Calculated properties

We ran r2SCAN+rVV10 on a surface Ti atom (bonded to H and 9 Ti; level with the adsorbate-free surface's top heavy atom; one of 2 alike) beside the adsorbed product of the step H2O → OH* + H* (H2O dissociates at a bond to H) on bare (0001)-oriented titanium surface (0.84 nm⁻² coverage) (remark: the product may have lower forms) and found that its bond distance R(Ti–H) is 1.98 Å, its lower end of the Ti–Ti bond-length range is 2.76 Å and its upper end of the Ti–Ti bond-length range is 2.98 Å.
When a shorted capacitor of polar (Pca21) Hf0.5Zr0.5O2 (001) between O-ended IrO2(100) electrodes (8 cation planes thick, ordered alloy, rutile IrO2 strained to fit the film, abrupt single-domain model, polarization counted from cubic fluorite, with 1/2 O added for each outermost cation at its top interface, polarized toward the top interface, at the interface that the polarization points away from) is calculated with r2SCAN+rVV10 (remark: not checked against measurements; an electrode reconstructed), the vertical distance between the outermost film cations and the electrode's surface plane is 1.81 Å, the Δz$_{buckling}$ (first electrode layer) is 0.33 Å, the Q$_{Bader}$/A of the electrode's nearer half is -0.04 e/nm², the Bader atomic charge averaged over the film's outermost O atoms is -1.03 e and the maximum vertical offset Δz of the film's O from its outermost cations (positive toward the electrode) is 1.65 Å.
When cubic BN (F-43m) with S/(S+N) = 3.12% (2.7×10²¹ cm⁻³) (periodic neutral impurities, r2SCAN lattice of the undoped host, spin-orbit coupling neglected) is calculated with r²SCAN (remark: the same calculation in HSE06 missed its lab check), the theoretical Δ(E$_{C}$ − E$_{V}$) on doping for the host-like band edges is -0.258 eV.
We ran rev-vdW-DF2 on the band of the umbrella of CH3 bonded to three Ru (one mode per cell) at the reacting site after the step SiMe3* → SiMe2* + Me* (earlier: SiMe3(NMe2) dissociates at its bond to NMe2) on Ru(0001) with no preadsorbed species (cell covering 1.0 square nanometres) (remark: not checked against measurements; the product may have lower forms) and found that its IR intensity per cell with the field normal to the surface is 7.5 km/mol.